Calculated properties

Au-Pd compound AuPd4 (space group R-3m) / PET-OMat-S (machine-learned potential) / lowest zone-centre optic mode frequency (negative when imaginary) 43.86 1/cm